| Crystal | Space group | Case | Functional | Remark | Result |
|---|---|---|---|---|---|
| Pt₂TeSSe₂ | - | sheet | PET-MAD-S 1.6 (machine-learned potential) | doubtful: the cell and its end members may not have kept one structure | energy of mixing from PtSSe and PtTeSe as such sheets -6.074 meV/atom |
| cubic TiNaRbF₆ | F4̄3m | (110)-oriented surface, 12.0-Å-thick slab | r²SCAN | doubtful: it includes the strain energy of another functional's geometry | surface energy 0.3 J/m² |
| YFe2Si2 | I4/mmm | (100) surface, 5.9 Å film | PBEsol | doubtful | surface energy 2.6 J/m² |
| MoS₂ | - | sheet | HSE03 | - | electron affinity 4.3 eV |
| Hf4Te3SO20 | Pm | - | LDA | doubtful: it includes the strain energy of another functional's geometry | energy of mixing from HfSO5 and HfTeO5 in the Pnma structure -2.880 meV/atom |
| Li3TlTe3 | Pm-3m | - | r²SCAN | - | lattice constant a 5.998 Å |
| tetragonal SnMg₂SiN₄ | I4̄ | (100)-oriented surface, 9.4-Å-thick slab | PBEsol | - | electron affinity 5.1 eV |
| monoclinic TiSc₂SiO₇ | Cm | - | LDA | - | mean distance from Si to its 4 nearest neighbours 1.641 Å; mean distance from Ti to its 4 nearest neighbours 1.812 Å |